Crystal  Space group  Case  Theory  Remark  E_form [eV]
GaAl5PAs5  Pmm2  neutral Al-on-As antisite (AlAs) (site 5 of 5), 24-site supercell, all Δμ = 0 relative to the elemental phases  PBEsol+D3(BJ)  doubtful: it includes the strain energy of another functional's geometry  3.62
Ta2VC2Si  I4mm  neutral Si-site vacancy (v_Si), 30-site supercell, all Δμ = 0 relative to the elemental phases  HSE06  doubtful: it includes the strain energy of another functional's geometry  1.42